| formula | method | remark | result |
|---|---|---|---|
| cubic NaCl(100)/cubic Cu₃TaS₄(100) interface | r2SCAN+rVV10 | - | ideal work of separation (W_sep) 0.34 J m⁻²; interface dipole barrier -1.59 eV |
| rhombohedral CuRhO₂(101̄4)/tetragonal Ca₄As₂O(001) interface | r2SCAN+rVV10 | - | ideal work of separation (W_sep) 1.61 J m⁻²; interface dipole barrier 2.43 eV |
| Os(0001) on LiAlO2(100) (γ-LiAlO2 structure) | r2SCAN+rVV10 | this method failed a lab check: a work of adhesion's change between two substrates | separation work 0.96 J m⁻²; work of adhesion (capped at twice the metal surface energy) 0.96 J m⁻²; angle of contact 137 degrees |
| P-4m2 InGaP2(001) [zincblende (100)] on F-43m GaAs(100), fit 2 | r2SCAN+rVV10 | - | ideal work of adhesion 2.50 J m⁻² |
| NiAl(110)/α-silicon nitride-type Si₃N₄(101̄0) stack | r2SCAN+rVV10 | this method failed its lab check | separation work 1.79 J m⁻²; work of adhesion (capped at twice the metal surface energy) 1.79 J m⁻²; angle of contact 93 degrees |
| In(101)/VC(110) stack | r2SCAN+rVV10 | - | separation work 2.21 J m⁻²; work of adhesion (capped at twice the metal surface energy) 1.03 J m⁻²; angle of contact 0 degrees |
| tetragonal InGaSb₂(100) [zincblende (110)]/cubic C(110) interface | r2SCAN+rVV10 | - | ideal work of separation (W_sep) 2.31 J m⁻²; interface dipole barrier -1.81 eV |
| L12 NbRh₃(100)/cubic ZnGa₂O₄(100) interface | r2SCAN+rVV10 | this method failed a lab check: work of separation | ideal work of separation (W_sep) 2.77 J m⁻² |